Simulation summary

With HSE06 hybrid DFT, we obtain for an N dangling bond (backed by two Si) with added H near the interface of Si3N4 on the polar faces of GaN (2.7 Å into the amorphous Si3N4 from interface 1, the Ga face, (0001), of GaN against Si3N4) (remark: one site in one model; a lower structure may be missing; not checked against measurements) a hydrogen binding energy relative to the interstitial 1.8 Å inside amorphous Si3N4, with the Fermi level at the middle of the GaN band gap (positive if bound) of 0.31 eV and a hydrogen binding energy relative to the interstitial 1.8 Å inside amorphous Si3N4, with the Fermi level at the GaN conduction band minimum (positive if bound) of 0.31 eV.